First-principles data

With GGA-PBE, we obtain for a GaAlPSb(11-20) slab (space group R3m) (6.2 Å thick film) an E_vac − E_VBM of 5.04 eV.
Calculations on an AgGaSeTe(11-20) slab (space group P3m1) (5.8 Å thick film) with GGA-PBEsol (remark: doubtful: the cells may differ in a second way, such as a distortion that only some of them made, so their differences needn't come from the stated change) yield an E_vac − E_VBM of 5.35 eV.